tetragonal tin(IV) fluoride (I4/mmm, tetragonal), for T = 300 K by r2SCAN+rVV10 => frequency below which heat is carried (50%) 81 cm-1, frequency below which heat is carried (90%) 194 cm-1
Mn2Pt2O7 (Fd-3m), at 300 K by r2SCAN+U => frequency below which heat is carried (50%) 75 cm-1, frequency below which heat is carried (90%) 203 cm-1
monoclinic HfMg₂O₄ (C2/m, monoclinic), for T = 300 K by r²SCAN => frequency below which heat is carried (50%) 57 cm-1, frequency below which heat is carried (90%) 256 cm-1
rhombohedral SnIn₄MgSe₈ (R3m, rhombohedral), for T = 300 K by r2SCAN+rVV10 => frequency below which heat is carried (50%) 23 cm-1, frequency below which heat is carried (90%) 68 cm-1
rhombohedral BiRbS₂ (R3̄m, rhombohedral), for T = 300 K by r2SCAN+rVV10 => frequency below which heat is carried (50%) 47 cm-1, frequency below which heat is carried (90%) 104 cm-1
orthorhombic sodium magnesium fluoride (Pnma, orthorhombic), for T = 300 K by r²SCAN => frequency below which heat is carried (50%) 84 cm-1, frequency below which heat is carried (90%) 392 cm-1
orthorhombic AlFeZnO₄ (Imma, orthorhombic), for T = 600 K by r2SCAN+U => frequency below which heat is carried (50%) 79 cm-1, frequency below which heat is carried (90%) 241 cm-1
monoclinic Ga₂NiGeO₆ (C2/c, monoclinic), for T = 300 K by r2SCAN+U => frequency below which heat is carried (50%) 71 cm-1, frequency below which heat is carried (90%) 169 cm-1
orthorhombic TiAcAsO₂ (Cmcm, orthorhombic), for T = 300 K by r²SCAN => frequency below which heat is carried (50%) 63 cm-1, frequency below which heat is carried (90%) 289 cm-1
monoclinic CrKP₂S₇ (C2, monoclinic), for T = 300 K by r²SCAN => frequency below which heat is carried (50%) 62 cm-1, frequency below which heat is carried (90%) 260 cm-1
rhombohedral RhAuS₂ (R3̄m, rhombohedral), for T = 300 K by r²SCAN => frequency below which heat is carried (50%) 75 cm-1, frequency below which heat is carried (90%) 171 cm-1
melilite-type FeBa₂Ge₂O₇, for T = 300 K by r2SCAN+U => frequency below which heat is carried (50%) 39 cm-1, frequency below which heat is carried (90%) 266 cm-1
monoclinic double perovskite strontium cobalt tungstate, for T = 600 K by r2SCAN+U => frequency below which heat is carried (50%) 60 cm-1, frequency below which heat is carried (90%) 366 cm-1
orthorhombic NaTaO3 (Pnma), at 300 K by r²SCAN => frequency below which heat is carried (50%) 93 cm-1, frequency below which heat is carried (90%) 343 cm-1
8H-zinc sulfide, for T = 300 K by r²SCAN => frequency below which heat is carried (50%) 48 cm-1, frequency below which heat is carried (90%) 106 cm-1
orthorhombic NdLiP₄N₈ (Pnma, orthorhombic), for T = 600 K by r²SCAN => frequency below which heat is carried (50%) 73 cm-1, frequency below which heat is carried (90%) 345 cm-1
r-boron nitride (R3m, rhombohedral), for T = 600 K by r2SCAN+rVV10 => frequency below which heat is carried (50%) 587 cm-1, frequency below which heat is carried (90%) 852 cm-1
monoclinic Al₂Mg₃N₄ (C2/c, monoclinic), for T = 600 K by r²SCAN => frequency below which heat is carried (50%) 102 cm-1, frequency below which heat is carried (90%) 354 cm-1
rhombohedral Cd₅Te₄S (R3m, rhombohedral), for T = 300 K by r2SCAN+rVV10 => frequency below which heat is carried (50%) 22 cm-1, frequency below which heat is carried (90%) 54 cm-1
Ba2Co(AsO4)2 (P-1), at 300 K by r2SCAN+U => frequency below which heat is carried (50%) 43 cm-1, frequency below which heat is carried (90%) 136 cm-1
tetragonal BeZnGe₂N₄ (I4̄, tetragonal), for T = 600 K by r²SCAN => frequency below which heat is carried (50%) 100 cm-1, frequency below which heat is carried (90%) 185 cm-1
cubic RuScBa₂O₆ (Fm3̄m, cubic), for T = 300 K by r²SCAN => frequency below which heat is carried (50%) 58 cm-1, frequency below which heat is carried (90%) 226 cm-1
cubic GaIn₃P₄ (P4̄3m, cubic), for T = 300 K by r²SCAN => frequency below which heat is carried (50%) 52 cm-1, frequency below which heat is carried (90%) 94 cm-1
tetragonal Ca₅Sb₃F (I4/mcm, tetragonal), for T = 600 K by r2SCAN+rVV10 => frequency below which heat is carried (50%) 42 cm-1, frequency below which heat is carried (90%) 157 cm-1